Calculated properties

monoclinic ZrO2 [P21/c], Cl on O's site, charge 0, spin 1/2, on the O site with 3 Zr at a mean 2.09 Å, about C1 symmetry, nucleus: Zr with 7 O at 2.03 to 2.32 Å, 4.02 Å from the atom with the most spin | r²SCAN on HSE06 geometries (remark: hardly checked against measurements for such a metal; much of the isotropic part may be the PAW potential's error; the isotropic part is numerically unsure by about 3 MHz; the orbital term is left out, and may be large; the isotropic part lacks core polarization; in a test radical the isotropic part was over 25% off the all-electron value) | ⁹¹Zr isotropic hyperfine coupling constant 4.73 MHz